Compound; Symmetry; Theory; Absorption of a small sphere in water (400 to 700 nm) [μm²/μm³]; Absorption of a small sphere in water (700 to 1350 nm) [μm²/μm³]
Sn3CuPt4Ca2; P-4m2; DFT-r2SCAN; 26; 5.5
Ag5Mg; C2/m; DFT-r2SCAN; 42; 0.60
In5NiY; P4/mmm; DFT-r2SCAN; 12; 4.6
In8CaLi4; I4/mmm; DFT-r2SCAN; 11; 2.8